Formula & System & Theory & Remark & Result \\
\hline
hydroxylated monoclinic ZrO$_{2}$(-111) facet bearing 4.5 bridging OH groups per square nanometer & reaction O-H* + Ru(EtCp)2 → O-Ru(EtCp)* + EtCpH (Ru(EtCp)2 = bis(ethylcyclopentadienyl)ruthenium) at a full inhibitor layer of trimethoxy(propyl)silane (bound by Si(nPr)(OMe)3 + H* → SiC5H13O2* + CH4O; 2.3 per nm²), less one molecule per cell,, supercell area 1.33 nm², p$_{gas}$ = 10 Pa & transition-state theory on rev-vdW-DF2//r2SCAN+rVV10 & not checked against measurements; with estimated vibrations & log10(r$_{net}$ / s⁻¹) per site at 150 °C, competing reactions neglected -26.2; log10(r$_{net}$ / s⁻¹) per site at 250 °C, competing reactions neglected -21.5; log10(r$_{net}$ / s⁻¹) per site at 350 °C, competing reactions neglected -18.4 \\
amorphous SiO$_{2}$ with a methylated surface, used as a model of SiOCH, having 2.8 Si-CH$_{3}$ and 1.4 OH per square nanometer & reaction O-H* + RuO4 → O-RuO3(OH)*, supercell area 1.45 nm², p$_{gas}$ = 10 Pa & transition-state theory on ωB97M-V//r2SCAN+rVV10 & r2SCAN+rVV10 missed its lab check on sticking probabilities; a lower, reacted state exists; its electronic state is in doubt; one patch of a glass that a learned potential made; the product can fall back, so it assumes a further step that takes 1 s; the slab may have a lower form; with estimated vibrations & log10(r$_{net}$ / s⁻¹) per site at 150 °C, competing reactions neglected -22.7; log10(r$_{net}$ / s⁻¹) per site at 250 °C, competing reactions neglected -20.8; log10(r$_{net}$ / s⁻¹) per site at 350 °C, competing reactions neglected -19.5; log10(r$_{net}$ / s⁻¹) per site at 450 °C, competing reactions neglected -18.6 \\
W native oxide, modeled as a-WO$_{3}$ with 4.1 OH/nm² & reaction Hf(NEtMe)4 → Hf(NEtMe)3* + NEtMe* (Hf(NEtMe)4 = tetrakis(ethylmethylamido)hafnium), supercell area 1.46 nm², p$_{gas}$ = 10 Pa & transition-state theory on r2SCAN+rVV10 & this method missed its lab check on sticking probabilities; crowded by its periodic images; from a constrained structure, not a true saddle; one patch of a glass that a learned potential made; the product can fall back, so it assumes a further step that takes 1 s; with estimated vibrations & log10(r$_{net}$ / s⁻¹) per site at 150 °C, competing reactions neglected 4.0; log10(r$_{net}$ / s⁻¹) per site at 250 °C, competing reactions neglected 2.7; log10(r$_{net}$ / s⁻¹) per site at 350 °C, competing reactions neglected -0.6; log10(r$_{net}$ / s⁻¹) per site at 450 °C, competing reactions neglected -3.0 \\
clean Ru(0001) & reaction [C4H7O]* + Hf(MeCp)2Me(OMe) → Me* + [C4H7O]Hf(MeCp)2(OMe)* (Hf(MeCp)2Me(OMe) = methoxo(methyl)bis(methylcyclopentadienyl)hafnium) at a full inhibitor layer of butanal (bound by butanal → C4H7O* + ½ H2; 3.8 per nm²), less one molecule per cell,, supercell area 1.57 nm², p$_{gas}$ = 10 Pa & transition-state theory on optB88-vdW//r2SCAN+rVV10 & not checked against measurements; an unconfirmed saddle; the product can fall back, so it assumes a further step that takes 1 s; with estimated vibrations & log10(r$_{net}$ / s⁻¹) per site at 150 °C, competing reactions neglected 2.7; log10(r$_{net}$ / s⁻¹) per site at 250 °C, competing reactions neglected -0.2; log10(r$_{net}$ / s⁻¹) per site at 350 °C, competing reactions neglected -3.0 \\